Calculated properties

We ran r²SCAN+rVV10//rev-vdW-DF2 on N$_2$ surface species on a Ni$_2$Al$_3$(10$\bar{1}$1) slab with aluminum termination (remark: the same calculation in rev-vdW-DF2 missed its lab check on binding energies) and found that its harmonic Gibbs free energy of adsorption at 10 Pa and 200 °C is -0.14 eV, its harmonic Gibbs free energy of adsorption at 10 Pa and 300 °C is 0.12 eV and its harmonic Gibbs free energy of adsorption at 10 Pa and 400 °C is 0.37 eV.
When an ordered monolayer of the phosphonic acid C12H27O3P (R-PO(OH)2 → RPO3H* + ½ H2, R = dodecyl) on bare Re(0001) is calculated with r²SCAN+rVV10 on rev-vdW-DF2 geometries (remark: not checked against measurements; a small difference, which magnifies errors), the ΔE$_{rxn}$ per additional molecule for a coverage change from 3.81 to 4.36 nm⁻² (exothermic if negative) is -4.2 eV and the ΔE$_{rxn}$ per additional molecule for a coverage change from 4.36 to 5.08 nm⁻² (exothermic if negative) is -3.5 eV.
When an O atom (bonded to 1 Ga and 3 Zn; 2.82 Å from the defect) at an O vacancy holding two H (charge +2; as one H on metal and a hydroxyl; the missing O was bonded to 2 Ga and 1 Zn; nearest metals Ga at 1.7 Å, Zn at 2.0 Å, Ga at 2.9 Å, Zn at 3.0 Å and Ga at 3.3 Å) in amorphous Ga-Zn oxide (Ga:Zn = 1:5) is calculated with LAK on r²SCAN geometries (remark: such values missed their lab check; a learned potential made the glass), the nuclear quadrupole coupling constant C_Q of ¹⁷O is -3.01 MHz.
When the band of the skeletal bend at Mo bonded to four N (mixed with the skeletal bend at N bonded to two C and Mo; 2 modes per cell) at the reacting site after the step N-H* + Mo(NtBu)2(NMe2)2 → N-Mo(NtBu)2(NMe2)* + HNMe2 on (0001)-oriented β-Si$_3$N$_4$ with 6.0 NH$_2$ and 6.0 NH surface species per nm² (A$_{cell}$ = 1.5 nm²) is calculated with PBEsol (remark: not checked against measurements; the product may have lower forms; less sure, as it couples to atoms that were held), the absolute IR intensity A per cell (E-field perpendicular to the surface) is 2.4 km/mol.
We ran r2SCAN on the vacancy–carbon complex (V$_\text{As}$–C$_\text{As}$) in gallium arsenide (GaAs) (total magnetization (μB): 1 for q = +1, 0 for q = 0) (remark: one charge is never the lowest (negative U); one vibration describes it poorly; one charge would lose its carrier to a band; from an extrapolated curve; such values missed their lab check) and found that its S (q = +1, from the q = 0 geometry) is 69.
When monoclinic (P21/c) HfO2 with Mg on 6.25% of the cation sites and Ta on 12.5% of the cation sites (stress-free, one quasi-random Hf26Ta4Mg2O64 cell) is calculated with HSE06 on r²SCAN+rVV10 geometries (remark: not checked against measurements), the highest occupied level relative to that of the polar Pca2_1 phase, aligned at the anions is -0.19 eV and the E$_{CBM}$ − E$_{CBM}$(polar Pca21 phase), aligned at the anions is -0.05 eV.
We ran r2SCAN on the bismuth–aluminum complex (Bi$_\text{Ge}$–Al$_\text{Ge}$) in Ge (at the measured lattice, charge 0, C3v symmetry, local vibrational mode: the highest of 2, 2-fold degenerate) and found that its harmonic vibrational frequency is 398 cm^-1 and its harmonic frequency calculated in the 64-atom host supercell with one k-point is 404 cm^-1.
When N on O's site next to Si on Ga's site in InGaZnO4 (P2/m) (with its cations ordered, on the O site with 2 Ga + 2 Zn neighbours at a mean 2.03 Å, net spin 1 μB at charge +1 and 0 μB at charge 0) is calculated with DD-r²SCAN + one-dimensional multiphonon theory with HSE06 coupling (remark: such values missed their lab check badly, and real capture can be far faster), the electron capture cross-section σ$_n$ at 300 K via direct multiphonon emission, defect charge q = +1 before capture is 2.7e-15 cm² and the hole capture cross-section σ$_p$ at 300 K via direct multiphonon emission, defect charge q = 0 before capture is 2.1e-17 cm².
We ran harmonic transition-state theory on optB88-vdW//rev-vdW-DF2 on the reaction SiCl$_4$* → SiCl$_3$* + Cl* on Si-terminated CoSi$_2$(111) precovered with 3.6 CO per nm² (lateral cell area: 1.12 nm²) (remark: the same calculation in rev-vdW-DF2 missed its lab check on clean surfaces' barriers; may be too fast, as any rise to the separated fragments isn't counted) and found that its log10(k$_1$/s⁻¹), forward step, T = 200 °C is -0.8, its log10(k$_1$/s⁻¹), forward step, T = 300 °C is 1.5, its log10(k$_1$/s⁻¹), forward step, T = 400 °C is 3.2 and its common logarithm of the reaction probability per surface collision from the gas phase at 300 °C, layer blocking not included is -9.2.
When TiO$_2$-ended tetragonal SrTiO$_3$(001) after HCl adsorption at 14.9 per nm² on the bare surface (A = 1.21 nm² per surface cell) is calculated with r²SCAN+rVV10 (remark: a rebuilt layer, which a real surface needn't reach), the mean Bader charge before modification of surface Ti bonded to 1 Cl of the added atoms is 2.34 e, the q_Ti from Bader analysis, averaged over surface Ti with 1 bonded added Cl, after modification is 2.29 e, the initial mean bond distance to back-bonded O neighbors, intact bonds, for surface Ti that takes up 1 added Cl is 1.955 Å and the average length of the unbroken Ti–O back bonds after surface modification, for surface Ti atoms with 1 added Cl attached is 1.940 Å.
When the recoil ejection of HfF from the surface of initially bare amorphous HfO2, then modified (O replaced by 2 F: 10.0 per nm²) (kick along the outward normal to the group HfF as a whole with ligands that it shared with its neighbours, which has 5 Hf-O, 2 Hf-F and 1 F-Hf bonds to the surface and whose Hf lies 3.97 Å below the highest atom, 1.19 nm² cell at 0 K, one trajectory after a recoil of 21.07 eV, the departing fragment being the kicked atoms with any ligands that hung on them, less any that have broken away) is calculated with r²SCAN molecular dynamics (remark: may be off, as the trajectory didn't conserve energy well; a learned potential made the glass), the height gained by the departing fragment at t = 109.79 fs is 3.55 Å, the height gained by the departing fragment at t = 130.51 fs is 4.05 Å, the height gained by the departing fragment at t = 154.87 fs is 4.52 Å, the height gained by the departing fragment at t = 191.81 fs is 5.00 Å, the height gained by the departing fragment at t = 239.66 fs is 5.52 Å and the height gained by the departing fragment at t = 298.92 fs is 6.01 Å.
We ran DD-RSH-CAM on platinum at the aluminum position (Pt$_\text{Al}$) in monoclinic ordered In$_{0.125}$Al$_{0.875}$N (Cm) (atomically ordered alloy, substitution at the 2a Wyckoff site, 4 neighbouring N atoms, average site–N distance 1.91 Å) and found that its minimum stable charge q$_{min}$ is -3 e.
We ran optB88-vdW//rev-vdW-DF2 on cyclo[C(O)CH$_2$CH$_2$CHCHCH$_2$CH$_2$CH]* + O* → cyclo[C(O)CH$_2$CH$_2$CCHCH$_2$CH$_2$CH]* + OH* on Pt(111) (remark: the same calculation in rev-vdW-DF2 missed its lab check) and found that its ΔE‡ from the separately adsorbed reactants is 1.16 eV.
When a C atom (in a molecule with no bond to the surface; bonded to 3 H and Si; one of 3 alike) of intact adsorbed SiMe3(NMe2) on H-covered Ru(0001) (θ = 1 ML, fcc sites) (surface concentration Γ = 0.99 nm⁻²) is calculated with RPBE ΔSCF on r²SCAN+rVV10 geometries (remark: not checked against measurements; the hole is probably overscreened in this small cell), the core-level C 1s binding-energy shift (relative to C bonded to 3 H and Si in gaseous SiMe3(NMe2), after adding the adsorbate-free surface's work function) is -0.96 eV.
When the protolytic elimination of CH$_4$ from SiClF$_2$CH$_3$ + HF to form SiClF$_3$ in the gas phase is calculated with CCSD(T)//ωB97X-D3(BJ) (remark: the same calculation in ωB97M-V missed its lab check on activation energies), the activation enthalpy at 298 K relative to the separated reactants on the singlet surface is 161.3 kJ mol⁻¹.
When an ordered monolayer of the amine C8H19N (R-NH2 → RNH2*, R = octyl) on bare Au(111) substrate (5.49 molecules per square nanometre, with 2 in the computational cell) is calculated with rev-vdW-DF2 (remark: not checked against measurements; without the herringbone reconstruction; not every molecule is bonded to the surface), the energy of reaction per attached molecule starting from the unfunctionalised substrate and the gas (negative if downhill) is -1.18 eV and the energy change per unit area on reaction of the gas with the uncoated surface (negative if energy is released) is -6.5 eV/nm².
We ran HSE06 ΔSCF on r²SCAN+rVV10 geometries on a C atom (in a molecule with no bond to the surface; bonded to 3 H and C; one of 6 alike) of intact adsorbed W(NtBu)2(NMe2)2 on α-cristobalite SiO$_2$ (101) with silanol number α$_{OH}$ = 4.9 nm⁻² (single silanols) (surface concentration Γ = 0.61 nm⁻²) (remark: not checked against measurements) and found that its core-level C 1s binding-energy shift (relative to C bonded to 3 H and C in gaseous W(NtBu)2(NMe2)2) is 0.28 eV.
We ran r2SCAN on an In atom (neighbours O at 2.04, 2.09, 2.09 and 2.20 Å; H at 2.08 Å; nearest metal In at 3.16 Å; 2.08 Å from the defect) at an O vacancy holding one H (charge 0; as H on metal; the missing O was bonded to 3 In; nearest metals In at 2.0 Å, In at 2.1 Å, Ga at 2.4 Å, In at 2.6 Å and Ga at 3.1 Å) in amorphous In-Ga-Zn-O (In:Ga:Zn = 2:3:1) (remark: not checked against measurements; a learned potential made the glass; it may ionize in a larger cell; this method's Ga and In couplings were 30 to 70% too small in two measured radicals; the isotropic part lacks core polarization; this form is never the stable one in HSE06) and found that its isotropic part of the ¹¹⁵In hyperfine tensor is 87.2 MHz, its smallest-magnitude eigenvalue of the In-115 hyperfine matrix is 82.8 MHz, its ¹¹⁵In hyperfine interaction along the principal axis of second-strongest coupling is 83.9 MHz and its principal hyperfine parameter A$_{ii}$ of ¹¹⁵In (largest in magnitude) is 94.9 MHz.
When Al on C's site next to N on C's site in C (Fd-3m) (charge +1, spin 1/2, about Cs symmetry) is calculated with HSE06 (remark: probably depends on the cell's size), the total aluminum spin population is 0.05 electrons, the total carbon spin population is 0.95 electrons and the total nitrogen spin population is 0.00 electrons.
We ran r2SCAN on rhenium at the zirconium position (Re$_\text{Zr}$) in m-ZrO$_2$ (net charge +3 e) and found that its average Bader charge of 5 Zr atoms 3.5 Å from the defect center is 2.67 e, its Bader charge on a single Zr atom at 3.6 Å from the defect centre is 2.67 e, its Bader charge on a single O atom at 3.7 Å from the defect centre is -1.29 e and its Bader charge on a single Zr atom at 4.0 Å from the defect centre is 2.68 e.
When BAs (F-43m) with Zn on 1.56% of the B sites (5.7×10²⁰ cm⁻³) (periodic array of neutral dopants, at the undoped r2SCAN lattice, no spin-orbit coupling) is calculated with HSE06 on r²SCAN geometries (remark: this method missed its lab check), the hole optical effective mass is 0.369 m_e and the ω$_p$ (unscreened) is 1.46 eV.
When a short-circuited TiN(111)/Hf$_{0.5}$Zr$_{0.5}$O$_2$(001)/TiN(111) capacitor with a polar Pca2_1 film and Ti-terminated electrodes (8 cation planes thick, ordered alloy, rock-salt TiN strained to fit the film, abrupt single-domain model, polarization counted from cubic fluorite, with Ta in place of all the outermost cations and 1/2 O added for each outermost cation at its top interface, polarized toward the top interface) is calculated with RPBE on r²SCAN+rVV10 geometries (remark: the same calculation in HSE06 missed its lab check), the E$_C$ − E$_F$ at the interface that the polarisation points away from is 0.81 eV, the n-type Schottky barrier with polarisation pointing towards the interface is 1.02 eV, the hole SBH at the interface on the tail side of the polarization vector is 3.35 eV and the hole Schottky barrier height with polarization pointing toward the interface is 3.14 eV.
We ran r²SCAN+rVV10 on a single Br atom on pristine freestanding graphene (remark: r2SCAN+rVV10 missed the one such barrier measured; bonds of the sheet break open; the atom probably desorbs more easily than it passes) and found that its ΔE‡ for passage through the sheet (from the landing site) is 14.97 eV.
We ran rev-vdW-DF2 on SiH$_3$N(CH$_3$)$_2$ adsorbed on the Si-terminated TaSi$_2$(10$\bar{1}$2) surface pre-covered by 6.5 I nm⁻² (lateral cell area: 1.53 nm²) (remark: the surface itself rearranges; an adsorbed state may be short-lived; it may split as it lands; the search may have missed a lower arrangement of the layer) and found that its intramolecular C–N bond length of the adsorbed species is 1.46 Å, its intramolecular N–Si bond length of the adsorbed species is 1.74 Å and its maximum Si-H bond length within the adsorbate is 1.50 Å.
When the Si$_2$Cl$_6$* → 2 SiCl$_3$* reaction on silicon-terminated Mo$_3$Si(110) carrying a 3.0 nm⁻² PF$_3$ precoverage (lateral cell area: 1.35 nm²) is calculated with rev-vdW-DF2 (remark: this method missed its lab check on clean surfaces' barriers; the layer rearranges into a higher form than its reference, and a lower one may exist; only an estimate, as no saddle converged), the transition-state energy relative to the adsorbed reactant is 0.61 eV.
When an O atom (bonded to 3 In and 1 Ga; 3.75 Å from the defect) at interstitial H (charge -1; as a hydroxyl; nearest metals In at 2.3 Å, In at 2.4 Å, In at 2.7 Å, In at 2.9 Å and In at 2.9 Å) in In-Ga-O in the amorphous phase (In:Ga at. ratio 3:1) is calculated with LAK on r²SCAN geometries (remark: such values missed their lab check; a learned potential made the glass; metals trap two of the electrons, and in HSE06 such forms are almost never as stable as charge +1), the nuclear quadrupole coupling constant C_Q of ¹⁷O is 2.70 MHz.
We ran ωB97X-D3(BJ) on TS(MoO$_2$I$_2$ + SiH$_2$Cl$_2$ → MoO$_2$(SiHCl$_2$)I + HI, gas-phase silylation) (singlet pathway) and found that its length of the breaking Mo–I bond is 2.96 Å, its Mayer bond order of the scissile molybdenum–iodine bond is 0.54, its length of the breaking H–Si bond is 2.08 Å, its Mayer bond order of the scissile hydrogen–silicon bond is 0.09, its length of the developing molybdenum–silicon bond is 2.60 Å and its BO_Mayer(Mo–Si) of the forming bond is 0.74.
We ran rev-vdW-DF2 on As_Ti in TiSi(210) (Si/Ti-terminated, site depth 0.8 Å) (b shortest, a longest axis, As relaxes away from the substitutional position) and found that its height of As relative to the top atomic plane of the clean surface is 0.96 Å, its As off-centering distance is 2.11 Å, its nearest-neighbor As–Si distance is 2.48 Å, its nearest-neighbor As–Ti distance is 2.53 Å, its q$_{Bader}$(As) is -0.51 e and its Δr$_{max}$ (host atoms) is 0.17 Å.
We ran r²SCAN-D4//ωB97X-D3(BJ) on the gas-phase insertion reaction of SiHCl with SnCl$_2$ giving Sn(SiHCl$_2$)Cl and found that its ΔH$_{rxn}$ at 298 K is -167.9 kJ mol⁻¹.
We ran r²SCAN+rVV10 on the reaction O-AlMe(OiPr)* + O3 → O-AlMe(OCMe2-OOOH)* (oxidant's insertion; following O-H* + AlMe2(OiPr) → O-AlMe(OiPr)* + CH4; the grafted Al is bonded to one O and one OH of the surface) on hydroxylated α-Al2O3(0001), with 15.3 bridging OH per nm² (1.37 nm² cell) and found that its C-O internuclear distance across the new bond in the optimized product structure is 1.51 Å and its H-O internuclear distance across the new bond in the optimized product structure is 0.97 Å.
When hexagonal tantalum nitride (TaN) (P$\bar{6}$2m) (ε-phase, tensile loading axis [2$\bar{1}$$\bar{1}$0], lateral and shear stresses relaxed) is calculated with r2SCAN, the length of the most stretched Ta–N bond at 12.5% tensile strain is 2.230 Å, the length of the most stretched Ta–N bond at 15% tensile strain is 2.287 Å, the length of the most stretched Ta–N bond at 17.5% tensile strain is 2.364 Å, the length of the most stretched Ta–N bond at 19% tensile strain is 2.460 Å, the length of the most stretched Ta–N bond at 19.6% tensile strain is 2.495 Å and the length of the most stretched Ta–N bond at 20% tensile strain is 2.521 Å.
We ran optB88-vdW//rev-vdW-DF2 on the reaction CH3OH* → CH3O* + H* on Ir(111) precovered with 9.7 O per nm² (1.03 nm² cell) (remark: the same calculation in rev-vdW-DF2 missed its lab check on clean surfaces' barriers; the layer rearranges into a higher form than its reference, and a lower one may exist; the barrier may be too high, as the path starts above the reactants' lowest state; the search may have missed a lower arrangement of the layer) and found that its transition-state energy relative to the adsorbed reactant is 1.41 eV and its E$_a$,rev (from separately adsorbed products) is 0.34 eV.